Calculated properties

- TiB$_2$ [P6/mmm], AlB$_2$ structure, under uniaxial tensile stress along [10-10]: r²SCAN length of the most stretched B–B bond at 12.5% tensile strain 2.033 angstrom, length of the most stretched B–B bond at 15% tensile strain 2.139 angstrom, length of the most stretched B–B bond at 16.2% tensile strain 2.195 angstrom, length of the most stretched B–B bond at 17.5% tensile strain 2.257 angstrom